| formula | method | remark | 0 K thermochemical limit for the reaction [eV] |
|---|---|---|---|
| gas-phase ion-pair formation e⁻ + MoCp(CO)2 → Mo(CO)2⁺ + Cp⁻ + e⁻ | B2GP-PLYP-D3(BJ)//ωB97X-D3(BJ) | not checked against measurements | 9.90 |